crystal & symmetry & system & functional & remark & result \\
\hline
breakdown of Co(CO)$_{4}$ already adsorbed on Al/Co-terminated CoAl(110) into Co(CO)$_{3}$* and CO* & - & - & optB88-vdW//rev-vdW-DF2 & this method puts whole depositions too far uphill & ΔE$_{rxn}$ (species adsorbed separately) -0.86 eV \\
InAl7N8 & Cm & K on Al's site, an ordered alloy, on the 2a site with 4 N neighbours at a mean 1.91 Å, with chemical potentials relative to the elements of -1.32 eV for K and -3.06 eV for Al & r²SCAN with HSE06 band edges & a lower state may be missing; not converged with the cell's size; not checked against measurements & formation energy in the -2 charge state with the Fermi level at the valence band maximum 10.58 eV \\
reaction NH$_{3}$* + I* → NH$_{2}$* + HI* on Si-terminated TaSi$_{2}$(10$\bar{1}$2) & - & - & optB88-vdW//rev-vdW-DF2 & the same calculation in rev-vdW-DF2 missed its lab check; the surface itself rearranges & barrier height from the separately adsorbed reactants 1.59 eV \\
clean TiN(100) slab & - & S atom (in CH3O2S; bonded to 2 O and C) of reacted MeSO3H (split into CH3O2S (on Ti) and OH (on Ti)), surface coverage 0.86 nm⁻² & r²SCAN ΔSCF on r²SCAN+rVV10 geometries & its lab check passed, but had no case like this; other products may be lower & binding energy E$_{b}$ of the sulfur 2p3/2 level with respect to the Fermi energy after calibration to one experimental line 167.05 eV \\
gaseous GaMe(NMe2)2 & - & name: bis(dimethylamido)(methyl)gallium & binary-encounter-Bethe (BEB) theory on Hartree-Fock orbitals with an ωB97M-V threshold & not checked against measurements & total EI cross section (50 eV) 20.0 Å²; total EI cross section (70 eV) 21.3 Å²; total EI cross section (100 eV) 20.9 Å²; total EI cross section (200 eV) 16.8 Å²; total EI cross section (500 eV) 10.1 Å²; total EI cross section (1000 eV) 6.23 Å² \\
Y-doped wurtzite Al$_{0.75}$Sc$_{0.25}$N with Y on 16.7% of cation sites & - & (0001) film, 0% epitaxial strain, one Al$_{28}$Sc$_{12}$Y$_{8}$N$_{48}$ SQS supercell & DFT-LDA & the same calculation in r2SCAN+rVV10 missed its lab check & k$_{t}$^2 25.5 % \\
amorphous InGaZnO4 & - & O atom (neighbours Zn at 2.09 Å (which has 4 O), In at 2.10 Å (4 O), In at 2.29 Å (6 O), In at 2.34 Å (6 O); H at 2.17 Å; 2.17 Å from the defect) at interstitial H (charge 0; as H on metal; nearest metals Zn at 1.7 Å, In at 2.1 Å, In at 2.7 Å, In at 3.1 Å and Ga at 3.3 Å) & r²SCAN & a learned potential made the glass; the structure isn't a minimum in HSE06; this form is never the stable one in HSE06 & ¹⁷O Fermi contact term -58.0 MHz; ¹⁷O hyperfine tensor eigenvalue closest to zero -26.0 MHz; principal ¹⁷O hyperfine coupling constant of intermediate magnitude -27.0 MHz; largest-magnitude principal component of the oxygen-17 hyperfine interaction -120 MHz \\
gas-phase dissociative electron attachment e⁻ + nOctSH → CH3CH2CH2CH2CH2CH2CH2CH2 + SH⁻ & - & parent molecule: 1-octanethiol & r²SCAN-D4//ωB97X-D3(BJ) & not checked against measurements & thermochemical reaction threshold ΔE(0 K) 0.71 eV \\
shorted capacitor of (0001)-oriented wurtzite-type AlN with (001)-oriented, SrO-terminated SrNbO$_{3}$ electrodes & - & 8 cation planes thick, cubic perovskite SrNbO3 strained to fit the film, abrupt single-domain model, planes counted from the interface that the polarization points away from & r²SCAN+rVV10 & not checked against measurements; the electrode is strained by up to 5.7%; an electrode reconstructed & DOS(E$_{F}$) of cation plane 1 1.5e-05 per eV per cation; DOS(E$_{F}$) of cation plane 2 3.2e-06 per eV per cation; DOS(E$_{F}$) of cation plane 3 5.4e-06 per eV per cation; DOS(E$_{F}$) of cation plane 4 2.9e-05 per eV per cation; DOS(E$_{F}$) of cation plane 5 0.00032 per eV per cation; DOS(E$_{F}$) of cation plane 6 0.0015 per eV per cation \\
(100)-oriented orthorhombic Hf$_{0.5}$Zr$_{0.5}$O$_{2}$ on amorphous SiO$_{2}$ & - & O atom (bonded to 1 Si at 1.63 Å, 1 Hf at 2.17 Å and 1 Zr at 2.18 Å; 0.1 Å into the amorphous SiO2 from the interface) in a stack & r²SCAN ΔSCF on HSE06 geometries & atoms' shifts narrowly missed their lab check; one small model of the interface; the alloy is an ordered stand-in; includes this model's interface dipole & O 1s XPS chemical shift referenced to the mean line in the interior of the orthorhombic Hf$_{0.5}$Zr$_{0.5}$O$_{2}$ 0.45 eV \\
hydrogenated amorphous silicon (a-Si:H) containing 10% hydrogen (H$_{12}$Si$_{108}$ supercell) & - & reaction Si-Si + NH3 → Si-NH2 + H-Si of one molecule with one Si-Si bond, at one 2.45 Å bond picked for a low product, with the attacked Si bonded to 1 H and 3 Si, and the leaving Si to 4 Si at angles of 109°, 119° and 122° to the bond, with the molecule beside it, before it reacts & r²SCAN+rVV10 & a learned potential made the glass; other bonds change too & attacked-Si Bader charge 0.55 e; Bader charge of the leaving silicon 0.03 e; Bader charge q of the N from the incoming molecule -1.32 e; net atomic charge of the transferred H from Bader analysis 0.44 e \\
methylated amorphous SiO$_{2}$ with 2.8 Si-CH$_{3}$/nm² and 1.4 OH/nm² (model of SiOCH) & - & reaction O-H* + SiH3(NiPr2) → O-SiH3* + HNiPr2 (SiH3(NiPr2) = (diisopropylamino)silane), 1.45 nm² periodic slab model & rev-vdW-DF2//r²SCAN+rVV10 & r2SCAN+rVV10 missed its lab check on barriers; one patch of a glass that a learned potential made; the slab may have a lower form & energy barrier with respect to the adsorbed state 0.28 eV; energy of the transition state with respect to the separated reactants -0.41 eV \\
reaction Si2Cl6* → 2 SiCl3* on Si-terminated C49-TiSi2(021) (axes a < c < b) & - & - & rev-vdW-DF2 & this method missed its lab check; only an estimate, as no saddle converged; further bonds break past the saddle & E$_{a}$ from the adsorbed reactant 0.74 eV; transition-state energy relative to the gas-phase reactant 0.26 eV \\
ZnTe & #216 & Sn-for-Zn substitution & G0W0@r²SCAN + r²SCAN+rVV10 relaxation energies & spin-orbit coupling matters here, and is left out; not converged with the cell's size; not checked against measurements & double donor level (+1/+2) above E$_{v}$ 0.78 eV; donor level (0/+1) above E$_{v}$ 1.08 eV \\
an isolated pair of neutral Cs and Ta atoms & - & lowest electronic state found, spin-unrestricted & scalar-relativistic MP2 & unlike r2SCAN's & net number of unpaired spins at a separation of 1.3 Å 0.00; net number of unpaired spins at a separation of 2.4 Å 4 \\
4H-SiC & P63mc & B on C's site next to interstitial H, in its lowest form at each charge & r²SCAN & not checked against measurements & relaxation volume ΔV$_{rel}$ of the 0 charge state 6.4 Å³; slope of the defect formation energy versus biaxial strain in the (001) plane (tensile positive) for charge state 0 -157 meV/%; lowest slope of formation energy vs. tensile strain among defect orientations, uniaxial stress along [100], charge 0 -81 meV/%; strain derivative of the defect formation energy for uniaxial stress along [100] (tensile strain positive), charge state 0, maximum over defect orientations -54 meV/% \\